First-principles data

Formula	Symmetry	Method	Linear specific heat coefficient [mJ/(mol K²)]
MgTl3 intermetallic	Pm-3m	PBEsol with the coupling to phonons	9.02
Ag2Pb3Bi intermetallic	Fmm2	PBEsol with the coupling to phonons	10.56
La2C2S	C2/m	PBEsol with the coupling to phonons	8.61
fluorite-type CuAl2	Fm-3m	PBEsol with the coupling to phonons	2.49
CoCuBe2 intermetallic	P4/mmm	PBEsol with the coupling to phonons	2.49
La3TlO	Pm-3m	PBEsol with the coupling to phonons	9.48
Cd2Pb3 intermetallic	I4/mmm	PBEsol with the coupling to phonons	12.56
MgPd2Cu intermetallic	I4/mmm	PBEsol with the coupling to phonons	2.22
yttrium zirconium arsenide (YZr2As3)	P-3m1	PBEsol with the coupling to phonons	6.59